DFT results

formula & space group & case & method & remark & result \\
\hline
fluorinated m-HfO$_{2}$(001) with 7.6 bridging F/nm² & - & B atom (bonded to 4 H and B; 2.5 Å above the adsorbate-free surface's top heavy atom) of intact adsorbed B2H6, θ = 0.95 nm⁻² & PBEsol ΔSCF on r²SCAN+rVV10 geometries & not checked against measurements; one of several forms of this termination; the surface is metastable, as it has a lower form; at best metastable, as a reacted form is lower & B 1s binding energy minus that of B bonded to 4 H and B in gaseous B$_{2}$H$_{6}$ -0.82 eV \\
h-BN & - & Si–C defect pair (Si$_{B}$–C$_{N}$), at the measured lattice, charge 0, atom: B with 2 N at 1.44 to 1.47 Å and 1 C at 1.47 Å, 1.5 Å from the defect & HSE06 ΔSCF on r²SCAN geometries & such values missed their lab check, which had only other elements & B 1s binding energy shift with respect to the pristine bulk -1.22 eV \\
4H-SiC & P63mc & B on Si's site next to Ge on Si's site, 4H polytype, charge -1, on the Si site with 4 C at 1.89 to 1.90 Å, atom: B with 4 C at 1.74 to 1.79 Å, part of the defect & r²SCAN ΔSCF & such values missed their lab check, which had only other elements & B 1s binding energy minus that of boron substituting for silicon in charge state -1 -0.03 eV; initial-state contribution to the B 1s core-level shift relative to substitutional B on the Si site in charge state -1 -0.05 eV; core-hole screening contribution to the B 1s binding-energy shift with respect to substitutional B_Si with charge -1 0.02 eV \\
wurtzite AlN & P6$_{3}$mc, #186 & Be–B defect pair (Be$_{Al}$–B$_{Al}$), charge -1, atom: B with 4 N at 1.62 to 1.73 Å, part of the defect & PBEsol ΔSCF on r²SCAN geometries & such values missed their lab check, which had only other elements & B 1s binding energy minus that of boron substituting for aluminum in charge state 0 -0.63 eV \\
MgO & Fm-3m & B on Mg's site next to Ga on Mg's site, charge +2, atom: B with 3 O at 1.41 Å and 3 Mg at 2.44 Å, part of the defect & r²SCAN ΔSCF & such values missed their lab check, which had only other elements & B 1s binding energy minus that of boron substituting for magnesium in charge state +1 0.27 eV; initial-state contribution to the B 1s core-level shift relative to substitutional B on the Mg site in charge state +1 0.25 eV; core-hole screening contribution to the B 1s binding-energy shift with respect to substitutional B_Mg with charge +1 0.02 eV \\
bare TiN(100) & - & B atom (in B2H5; bonded to 3 H and B, and to Ti of the surface) of the adsorbed product of the step B2H6 → H* + B2H5* (B2H6 dissociates at its B-H bond), coverage 0.86 per nm² & PBEsol ΔSCF on r²SCAN+rVV10 geometries & not checked against measurements; the product may have lower forms & work-function-corrected B 1s BE shift (adsorbate-free surface Φ added) relative to B bonded to 4 H and B in gas-phase B$_{2}$H$_{6}$ -4.44 eV \\